Computed values

* monoclinic (SBr3)(AsF6) (#14): r²SCAN+rVV10 computed smallest direct band-gap energy Eg,dir 2.83 eV
* orthorhombic Rb5AuOBr2 (#63): r²SCAN+rVV10 average volume of rubidium atoms by Bader partitioning 29.1 Å³, average volume of gold atoms by Bader partitioning 49.3 Å³, average volume of oxygen atoms by Bader partitioning 21.8 Å³, average volume of bromine atoms by Bader partitioning 46.4 Å³
* orthorhombic CaSnGe (#63): DFT-HSE06 computed band gap 0.00 eV
* rhombohedral Au6In2Si (#166): DFT-r2SCAN elastic constant C11 143 GPa, elastic constant C12 97.8 GPa, elastic constant C13 90.1 GPa, elastic constant C33 144 GPa, elastic constant C44 21.6 GPa, elastic constant C14 3.8 GPa
* tetragonal TlAgMnI4 (#82): r²SCAN+U+rVV10 conduction-band effective mass parallel to the ab plane 1.1 m0, electron effective mass along [001] 1.2 m0
* cubic Mo3Ir (#223): DFT-r2SCAN density of states at the Fermi level 1.10 per eV per atom
* orthorhombic GdY2SbO7 (#63): DFT-r2SCAN Sb 5s PDOS per atom integrated over occupied states 0.7, occupied Sb 5s band centre relative to the VBM -7.86 eV, Sb 5p PDOS per atom integrated over occupied states 1.1, occupied Sb 5p band centre relative to the VBM -4.60 eV, O 2p PDOS per atom integrated over occupied states 5.0, occupied O 2p band centre relative to the VBM -2.06 eV
* orthorhombic Ag8SnTe6 (#31): r²SCAN+rVV10 E above hull 44 meV per atom, energy of cohesion 2.99 eV per atom, mass density 7.20 g/cm³, formation energy with SOC -0.062 eV per atom